First-principles data

DD-RSH-CAM run on ScAl7N8 [Cm], Ta on Sc's site, an ordered alloy finished: r_min(Ta–N), charge state q = -1 = 1.93 angstrom, displacement of Ta from the lattice site in charge state -1 = 0.30 angstrom
DD-RSH-CAM run on monoclinic ordered Ga₀.₁₂₅Al₀.₈₇₅N [Cm], tantalum at the gallium position, an ordered alloy finished: r_min(Ta–N), charge state q = -1 = 1.94 angstrom, displacement of Ta from the lattice site in charge state -1 = 0.30 angstrom
hybrid DFT (HSE06) run on alpha-Si3N4 [P31c], interstitial Ta finished: r_min(Ta–N), charge state q = +3 = 2.32 angstrom, r_min(Ta–N), charge state q = +2 = 2.32 angstrom, r_min(Ta–N), charge state q = +1 = 2.36 angstrom, r_min(Ta–N), charge state q = -1 = 2.35 angstrom, r_min(Ta–N), charge state q = -2 = 2.16 angstrom, r_min(Ta–N), charge state q = -3 = 2.11 angstrom
DFT (r2SCAN) run on wurtzite GaN [P6₃mc], interstitial tantalum atom (remark: the guest may have taken a host atom's site) finished: r_min(Ta–N), charge state q = +4 = 1.96 angstrom, r_min(Ta–N), charge state q = +3 = 1.97 angstrom, r_min(Ta–N), charge state q = +2 = 2.00 angstrom